Computed values

Within HSE06-D3(BJ)//r2SCAN+rVV10, the reaction C2H3O2* + H2O → AcOH + OH* at a full inhibitor layer of acetic acid (bound by AcOH + OH* → C2H3O2* + H2O; 3.4 per nm²) on amorphous SiO<sub>2</sub> surface bearing 4.1 OH groups per nm² (1.45 nm² cell) (remark: r2SCAN+rVV10 missed its lab check on layers' densities and losses; one patch of a glass that a learned potential made; the saddle covers only part of the step; the slab has a lower form) is found to have an activation energy E<sub>a</sub> referenced to the adsorbed state of 0.57 eV and an E<sub>TS</sub> relative to the separated reactants of 0.04 eV.

The reaction SiH3CH3(g) → SiH2CH3* + H* (dissociative adsorption) at neighbouring atoms of two dimers in one row (bare Si and bare Si) on clean Si(001)-2×1 (2.36 nm² cell) was studied in HSE06-D3(BJ)//r2SCAN+rVV10 (remark: r2SCAN+rVV10 missed its lab check on barriers; a state with two lone dangling bonds may have a lower, spin-polarized form), where its E<sub>a</sub> (relative to the adsorbed state) equals 0.58 eV, its E<sub>TS</sub> relative to separated reactants equals -0.16 eV, its energy barrier of the reverse step equals 2.06 eV and its overall reaction barrier, maximum energy rise from any state to a subsequent state equals 0.58 eV.

The reaction N-H* + AlCl3 → N-AlCl2* + HCl (first ligand exchange) on β-Si<sub>3</sub>N<sub>4</sub>(0001) surface with 6.0 NH<sub>2</sub>/nm² and 6.0 NH/nm² (1.50 nm² cell) was studied in ωB97M-V//r2SCAN+rVV10 with a CCSD(T) cluster correction (remark: r2SCAN+rVV10 missed its lab check on barriers; the saddle may be that of another motion), where its E<sub>a</sub> (relative to the adsorbed state) equals 1.42 eV, its E<sub>TS</sub> relative to separated reactants equals -0.95 eV, its reverse barrier relative to an intermediate state equals 0.21 eV and its overall energy barrier including desorption (largest rise from any state to a later one) equals 1.75 eV.

The reaction AlMe2(OiPr) → AlMe(OiPr)* + Me* (AlMe2(OiPr) = isopropoxodimethylaluminium) on clean (111) surface of copper (0.88 nm² cell) was studied in r2SCAN+rVV10 (remark: this method missed its lab check on barriers), where its activation energy E<sub>a</sub> referenced to the adsorbed state equals 0.32 eV and its E<sub>TS</sub> relative to the separated reactants equals -1.24 eV.

Within rev-vdW-DF2//r2SCAN+rVV10, the reaction Ge2H6(g) → GeH3* + GeH3* (dissociative adsorption; GeH3 goes to the Ge atom and GeH3 to the Si atom) at two neighbouring rebonded atoms at a step's foot (bare Si and bare Ge) on stepped silicon (001)-(2×1) surface, rebonded SB edge structure, all other surface sites capped by H (4.73 nm² cell) (remark: r2SCAN+rVV10 missed its lab check on barriers) is found to have an E<sub>a</sub> (relative to the adsorbed state) of 0.55 eV and an E<sub>TS</sub> relative to separated reactants of -0.25 eV.

Within HSE06-D3(BJ)//r2SCAN+rVV10, the reaction O-H* + Zr(NMe2)4 → O-Zr(NMe2)3* + HNMe2 (first ligand exchange) on amorphous Ta<sub>2</sub>O<sub>5</sub> with 4.7 OH groups per square nanometer (1.27 nm² cell) (remark: r2SCAN+rVV10 missed its lab check on barriers; a barrierless path may exist; a lower path may exist; one patch of a glass that a learned potential made) is found to have an E<sub>a</sub> (relative to the adsorbed state) of 0.08 eV, an E<sub>TS</sub> relative to separated reactants of -1.63 eV and a reverse activation energy from the adsorbed products of 0.56 eV.

The etch step *RuO2 + *O → RuO3(g) (the Ru is an adatom, and takes O from the terrace) on Ru(0001) with 1.0 O per nm² on its terrace (1.01 nm² cell) was studied in r2SCAN+rVV10 (remark: not checked against measurements; a higher saddle may lie on the way), where its activation energy equals 1.20 eV, its reverse activation energy from the adsorbed products equals 0.04 eV and its overall barrier including desorption (largest rise from any state to a later one) equals 6.19 eV.

The reaction O-H* + Hf(MeCp)2Me2 → O-Hf(MeCp)2Me* + CH4 (Hf(MeCp)2Me2 = dimethylbis(methylcyclopentadienyl)hafnium) on amorphous HfO<sub>2</sub> surface bearing 6.7 OH groups per nm² (1.19 nm² cell) was studied in optB88-vdW//r2SCAN+rVV10 (remark: r2SCAN+rVV10 missed its lab check on barriers; a higher saddle may lie on the way; an approximate top, which may be no true saddle; crowded by its periodic images; one patch of a glass that a learned potential made), where its activation energy E<sub>a</sub> referenced to the adsorbed state equals 0.94 eV.

Within r2SCAN+rVV10, the etch step *NbF3 + *F → NbF4(g) (the Nb is an adatom, and takes F from the terrace) on Nb(110) with a terrace F density of 7.3 per nm² (1.23 nm² cell) (remark: not checked against measurements; the saddle may be that of another motion) is found to have an activation energy of 0.39 eV and a reverse activation energy from the adsorbed products of 0.44 eV.

Within optB88-vdW//r2SCAN+rVV10, the reaction [C4H9O3P]H* + MoCl5 → [C4H9O3P]MoCl4* + HCl at a full inhibitor layer of butylphosphonic acid (bound by BuPO3H2 → PC4H10O3* + ½ H2; 5.9 per nm²), less one molecule per cell, on clean (110) surface of molybdenum (1.54 nm² cell) (remark: not checked against measurements; from a constrained structure, not a true saddle; the adsorbed precursor is ionized, so this holds only at about one per cell; the reference layer relaxed to a lower form) is found to have an activation energy E<sub>a</sub> referenced to the adsorbed state of 2.79 eV.

Within rev-vdW-DF2//r2SCAN+rVV10, the reaction [C4H7O]* + Ru(tmm)(CO)3 → [C4H7O]Ru(tmm)(CO)2* + CO (Ru(tmm)(CO)3 = tricarbonyl(trimethylenemethane)ruthenium) at a full inhibitor layer of butanal (bound by butanal → C4H7O* + ½ H2; 5.6 per nm²) on TiN(100) (clean surface) (1.78 nm² cell) (remark: not checked against measurements; an unconfirmed saddle; its electronic state is in doubt) is found to have an activation energy E<sub>a</sub> referenced to the adsorbed state of 3.15 eV.

The reaction HfCl4 → HfCl3* + Cl* (dissociative adsorption) on unpassivated InAs(110) surface (1.57 nm² cell) was studied in r2SCAN+rVV10 (remark: this method missed its lab check on barriers), where its E<sub>a</sub> (relative to the adsorbed state) equals 0.54 eV, its E<sub>TS</sub> relative to separated reactants equals -0.70 eV, its energy barrier of the reverse step equals 0.12 eV and its overall reaction barrier, maximum energy rise from any state to a subsequent state equals 0.54 eV.

The reaction O-H* + Al(OiPr)3 → O-Al(OiPr)2* + iPrOH (first ligand exchange) on hydroxylated α-Al2O3(0001), with 15.3 bridging OH per nm² (1.37 nm² cell) was studied in r2SCAN+rVV10 (remark: this method missed its lab check on barriers), where its E<sub>a</sub> (relative to the adsorbed state) equals 0.36 eV and its E<sub>TS</sub> relative to separated reactants equals -2.66 eV.

Within optB88-vdW//r2SCAN+rVV10, the reaction Si-H* + HfCl4 → Si-Cl* + HfHCl3 on 4H-SiC(0001), with one H on each top Si atom (0.98 nm² cell) (remark: r2SCAN+rVV10 missed its lab check on barriers; on the hexagonally stacked one of this polytype's two terraces) is found to have an activation energy E<sub>a</sub> referenced to the adsorbed state of 1.62 eV and an E<sub>TS</sub> relative to the separated reactants of 1.18 eV.